First-principles data

A surface Ti atom (bonded to 5 N, and to C of the adsorbate; 0.1 Å below the adsorbate-free surface's top heavy atom) beside intact adsorbed GaMe3 on bare TiN(100) (coverage 0.86 per nm²) was studied in r2SCAN+rVV10, where its minimum bond distance r_min(Ti–N) equals 2.05 Å, its d_max(Ti–N) equals 2.18 Å and its d(Ti–C_ads) equals 2.67 Å.